DFT results

Ti2CN in I41/amd, F trapped at a vacancy of N, F next to 6 Ti / PBEsol on rescaled r2SCAN geometries (remark: not checked against measurements; the lowest interstitial has a host atom off its site, which may take a high barrier to reach; in the undisturbed crystal it would dissolve less, bind to vacancies much more strongly and perhaps move faster) / Eb of interstitial F to the vacancy (no ZPE, Eb > 0 for attraction) 4.48 eV / energy released when the vacancy captures an interstitial F atom (positive if exothermic, with r²SCAN zero-point correction) 4.48 eV
divanadium nitride (V2N) in P-31m, fluorine trapped by the nitrogen vacancy, most stable of the nonequivalent N vacancy sites, F neighboring 6 V / r2SCAN (remark: not checked against measurements) / Eb of interstitial F to the vacancy (no ZPE, Eb > 0 for attraction) 1.03 eV / binding energy Eb between the vacancy and the F interstitial (zero-point vibrations included, positive if binding is favourable) 1.02 eV